Calculated properties

crystal  case  theory  remark  result
(2×1)-reconstructed Si0.5Ge0.5(100) with each dimer atom capped by one H  reaction Ge-H* + AsH3 → Ge-AsH2* + H2, 1.22 nm² supercell  r2SCAN+rVV10  this method missed its lab check on barriers; one random arrangement of the alloy  ETS − EIS, with the adsorbed state as initial state (IS) 1.88 eV; ETS relative to the separated reactants 1.66 eV
pristine Si(100) with tilted dimers in a p(2×2) arrangement  reaction Si2H6 → SiH2(SiH3)* + H*, 1.18 nm² supercell  optB88-vdW//r2SCAN+rVV10  r2SCAN+rVV10 missed its lab check on barriers; a lower path may exist  ETS − EIS, with the adsorbed state as initial state (IS) 0.24 eV; ETS relative to the separated reactants -0.44 eV
monoclinic HfO2(001) after amination to coverages of 3.8 nm⁻² bridging NH2 and 3.8 nm⁻² bridging OH  reaction aniline → NHPh* + H* (by N-H scission), 1.06 nm² supercell  optB88-vdW//r2SCAN+rVV10  r2SCAN+rVV10 missed its lab check on barriers; the slab has a lower form  ETS − EIS, with the adsorbed state as initial state (IS) 0.84 eV; ETS relative to the separated reactants -0.15 eV
hydroxylated (101) surface of α-cristobalite SiO2, 4.9 OH nm⁻², all single silanols  reaction O-Hf(OMe)3* + H2O + H2O → O-Hf(OH)(OMe)2* + MeOH + H2O (co-reactant's ligand exchange; following O-H* + Hf(OMe)4 → O-Hf(OMe)3* + MeOH; the grafted Hf is bonded to one O and one OH of the surface), 1.63 nm² surface cell  r2SCAN+rVV10  this method missed its lab check on barriers; a lower path may exist  surface reaction barrier from the adsorbed reactant, E_act 0.56 eV; ETS relative to separated reactants -1.35 eV; reverse activation energy from the adsorbed products 0.19 eV; Ea,overall incl. desorption (largest energy increase from any state to a later one) 1.94 eV
biaxially strained (+1.5%) clean Si(001)-(2×1)  reaction Ga (adatom) + Si (top layer) → Ga (top layer) + Si (adatom) (an adatom's exchange into the top layer), 2.44 nm² surface cell  rev-vdW-DF2//r2SCAN+rVV10  not checked against measurements; a bare dimer is flat rather than buckled in some state; its electronic state is in doubt; on this stretched face a flat dimer may be lower  activation barrier 1.32 eV; activation energy of the reverse reaction 0.78 eV; overall reaction barrier, maximum energy rise from any state to a subsequent state 1.35 eV
NH2/NH3-terminated AlN(0001), with NH2 on 3/4 and NH3 on 1/4 of the topmost Al atoms  reaction N-H* + hexyne → N-(hexyne·H)* (hexyne = 3-hexyne), 1.00 nm² supercell  rev-vdW-DF2//r2SCAN+rVV10  r2SCAN+rVV10 missed its lab check on barriers; a higher saddle may lie on the way; a lower path may exist; the polar slab has an unscreened field  ETS − EIS, with the adsorbed state as initial state (IS) 1.83 eV; ETS relative to the separated reactants 1.36 eV
amorphous TiO2 with 4.1 OH per nm²  reaction O-H* + Ru(C6H6)(chd) → O-Ru(chd)(C6H6·H)* (Ru(C6H6)(chd) = (benzene)(1,3-cyclohexadiene)ruthenium), 1.46 nm² cell  optB88-vdW//r2SCAN+rVV10  r2SCAN+rVV10 missed its lab check on barriers; a lower path may exist; one patch of a glass that a learned potential made  ETS − EIS, with the adsorbed state as initial state (IS) 1.21 eV; ETS relative to the separated reactants -0.07 eV
β-Si3N4(0001) functionalized with 6.0 NH2 and 6.0 NH per square nanometer  reaction N-H* + SiH2I2 → N-SiHI2* + H2 (first ligand exchange), 1.50 nm² supercell  RPBE//r2SCAN+rVV10  r2SCAN+rVV10 missed its lab check on barriers  E(TS) − E(adsorbed reactants) 1.43 eV; TS energy relative to isolated reactants 1.71 eV; reverse activation energy relative to the adsorbed products 1.93 eV; overall ΔE‡ including the desorption step (greatest rise from any state to any that follows it) 1.71 eV